With HSE06 ΔSCF on r2SCAN geometries, we obtain for an O atom (neighbours Ga at 1.88 Å (which has 4 O), Zn at 2.02 Å (3 O), Zn at 2.06 Å (5 O), In at 2.34 Å (3 O); 2.62 Å from the defect) at an O vacancy (charge 0; the missing O was bonded to 1 In, 1 Ga and 1 Zn; nearest metals In at 1.6 Å, Ga at 1.6 Å, Zn at 2.7 Å, Zn at 3.1 Å and Ga at 3.4 Å) in a-InGaZnO$_{4}$ (remark: not checked against measurements; a learned potential made the glass) an O 1s chemical shift in binding energy, referenced to the average of all O sites in the defect-free film of 0.30 eV.
Calculations on an O atom (in Cl3H2HfO3Si; bonded to H and Si; accepting an H bond from O, donating an H bond to O; one of 2 alike) of the adsorbed product of the step Si-O-H* + HfCl4 → Si-O-HfCl3* + HCl (earlier: SiCl4 binds at O-H and loses Cl as HCl, then H2O replaces the grafted group's Cl with OH, releasing HCl (three times)) on silanol-terminated SiO$_{2}$ (α-cristobalite, (101) face) with 4.9 single ≡Si–OH sites per nm² (θ = 0.61 nm⁻²) with r2SCAN ΔSCF on r2SCAN+rVV10 geometries (remark: not checked against measurements; the product may have lower forms) yield an O 1s BE shift from O with 2 bonded H neighbors in H$_{2}$O vapor of -1.95 eV, an initial-state O 1s chemical shift referenced to O bonded to 2 H atoms in the free H$_{2}$O molecule of 0.23 eV and an O 1s final-state shift (screening part only) vs. O bonded to 2 H in H$_{2}$O(g) of -2.18 eV.